| crystal | symmetry | case | method | remark | isotropic ²⁹Si hyperfine coupling a [MHz] | axial ²⁹Si hyperfine coupling b (A∥ = a + 2b) [MHz] |
|---|---|---|---|---|---|---|
| 4H-SiC | P63mc | Cd on Si's site, 4H polytype, charge 0, spin 1, on the hexagonal site of Si, about Cs symmetry, nucleus: Si with 4 C at 1.83 to 1.90 Å, 1.83 Å from the atom with the most spin, mean of 2 alike | HSE06 | the isotropic part lacks core polarization | 11.2 | 0.14 |